Simulation summary

[r²SCAN+rVV10] ordered K0.5Na1.5P3 (Fmm2): net magnetization = 0.00 μB per atom
[PBE] titanium cobalt boride Ti3CoB2 (Amm2) (remark: metallic, and in good metals electrons carry most of the heat): average sound velocity v_m = 4.88 km/s, maximum speed of sound in any direction = 8.48 km/s, slowest speed of sound in any crystal direction = 3.79 km/s, polycrystalline acoustic impedance = 41.5 MRayl, Cahill minimum thermal conductivity κ_min at 300 K = 1.38 W m⁻¹ K⁻¹
[r2SCAN] RbCaAsO4 (Cmcm): atomic volume = 15.8 Å^3/atom
[r2SCAN] Tl-1212 TlSr2YCu2O7: net magnetization = 0.00 μB per atom
[HSE06] tetragonal InTe (I4/mcm): net magnetization = 0.00 μB per atom
[r2SCAN] technetium cobalt boride TcCoB2 (Pnma): ΔE_f = -0.24 eV atom⁻¹
[an independent-particle absorption spectrum (r²SCAN+rVV10, shifted to HSE06's gap)] Rb2La3AsS4 (R-3m), gap: HSE06, wavelength: 589, thickness: 500: theoretical offset of the absorption edge above E_g = 0.40 eV, variation of the optical absorption onset with polarisation = 0.26 eV, absorption coefficient at 589 nm = 8.45 per μm, photovoltaic efficiency limit for an absorber thickness of 500 nm = 16.3 %, refractive index n (λ = 589 nm) = 3.13, birefringence at 589 nm = 0.785
[r2SCAN] MnSe (manganese monoselenide) (P-43m): ΔE_f = -0.74 eV atom⁻¹; vs experiment: MnSe (α, Fm-3m): formation enthalpy -177.9 kJ/mol (298 K)